Simulation summary

the gas-phase reaction SiH3(StBu) → SiH3 + StBu by PBE0-D3(BJ) => r(Si-S), leaving ligand, reactant geometry 2.125 Å, summed Wiberg-Mayer bond order to the departing ligand 1.01, relaxed bond force constant k_relaxed for the bond that dissociates 247 N/m, total Bader charge of the departing ligand in the reactant complex -0.68 e, electronic dissociation energy to unrelaxed fragments 360 kJ/mol
gas-phase reaction SiMe3(SMe) → SiMe3 + SMe by PBE0-D3(BJ) => r(Si-S), leaving ligand, reactant geometry 2.146 Å, summed Wiberg-Mayer bond order to the departing ligand 0.93, relaxed bond force constant k_relaxed for the bond that dissociates 229 N/m, total Bader charge of the departing ligand in the reactant complex -0.72 e, electronic dissociation energy to unrelaxed fragments 376 kJ/mol
gas-phase reaction SiF3(SMe) → SiF3 + SMe by PBE0-D3(BJ) => r(Si-S), leaving ligand, reactant geometry 2.080 Å, summed Wiberg-Mayer bond order to the departing ligand 1.01, relaxed bond force constant k_relaxed for the bond that dissociates 295 N/m, total Bader charge of the departing ligand in the reactant complex -0.65 e, electronic dissociation energy to unrelaxed fragments 391 kJ/mol
gas-phase reaction SiH3(SH) → SiH3 + SH by PBE0-D3(BJ) => r(Si-S), leaving ligand, reactant geometry 2.139 Å, summed Wiberg-Mayer bond order to the departing ligand 1.00, relaxed bond force constant k_relaxed for the bond that dissociates 243 N/m, total Bader charge of the departing ligand in the reactant complex -0.69 e, electronic dissociation energy to unrelaxed fragments 372 kJ/mol